Q: What does HSEsol give for triclinic Ga27As26N in P1, No. 1?
A: The calculated band-gap energy is 1.10 eV.

Q: What does PBEsol give for tetragonal LiCu3 in I4/mmm, No. 139?
A: The bulk elastic modulus is 111 GPa.

Q: What does r2SCAN+rVV10 give for trigonal CdZrTeO6 in P312, No. 149?
A: The ρ is 6.06 g/cm3, the E_compound − E_competing phases is 64 meV per atom and the cohesive energy E_c is 5.03 eV atom⁻¹.

Task: estimate the r2SCAN result for triclinic Ba24VMo7O48 in P1, No. 1.
Answer: formation energy from the elements -2.81 eV atom⁻¹

Task: estimate the r2SCAN result for tetragonal Sc3SiC in P4/mbm, No. 127.
Answer: modulus of elasticity in shear 88 GPa and modulus of elasticity in tension 210 GPa

Q: What does r2SCAN+rVV10 give for orthorhombic La3Ni3Bi in Cmcm, No. 63?
A: The atomic volume is 22.8 Å^3/atom.

Q: What does r2SCAN give for a neutral Cd-site vacancy in orthorhombic Cd3ZnO4 in Pmn2_1, No. 31?
A: The vacancy-induced change in total magnetic moment is 1.62 μB.

Task: estimate the PBEsol result for a (111)-oriented tetragonal Ti2CuGa surface in P4/mmm, No. 123.
Answer: vacuum work function 4.38 eV

Q: What does r2SCAN give for a (102)-oriented FeB-type TiB surface?
A: The vacuum work function is 4.20 eV.

Task: estimate the r2SCAN result for NbVMo2B4 in Amm2.
Answer: formation energy from the elements -0.70 eV atom⁻¹

Task: estimate the r2SCAN+rVV10 result for a (111)-oriented monoclinic AgMgGaTe3 surface in Cc, No. 9.
Answer: specific surface energy 0.47 J m-2

Q: What does r2SCAN give for tetragonal MnZnGe in P4/nmm, No. 129?
A: The ρ is 6.87 g/cm3, the E_compound − E_competing phases is 39 meV per atom, the cohesive energy E_c is 2.93 eV atom⁻¹ and the density of states at the Fermi level is 0.48 per eV per atom.

Task: estimate the r2SCAN result for a (010)-oriented orthorhombic UCoNi surface in Imma, No. 74.
Answer: r²SCAN adsorption energy of CH3 -0.13 eV

Q: What does r2SCAN+rVV10 give for rhombohedral Ti2V2C3 in R-3m, No. 166?
A: The net magnetization is 0.00 μB per atom.

Task: estimate the G0W0@r2SCAN (with r2SCAN's spin-orbit coupling added) result for tetragonal Ba2AgScO4 in P4/mmm, No. 123.
Answer: calculated E_g^dir (G0W0+SOC) 3.51 eV and calculated energy difference between the lowest direct and fundamental quasiparticle gaps (G₀W₀ including spin–orbit coupling) 0.17 eV

Q: What does r2SCAN give for tetragonal NaRe2O6 in P4/mmm, No. 123?
A: The bulk elastic modulus is 251 GPa.